Simulation summary

C₄H₆N₂Se₃ (#14), on the lattice of C4H6N2S3 by HSE06+D3 => mean nearest-neighbour distance 1.299 angstrom, average first-shell bond length around the Se site 1.871 angstrom